First-principles data

HgCr$_{2}$O$_{4}$ (space group Fd-3m, no. 227) by hybrid DFT (HSE06) -> calculated band gap E$_{g}$ 2.44 eV
CaAg$_{5}$P (space group I4/mmm, no. 139) by DFT (r2SCAN) -> V/N 18.7 Å3/atom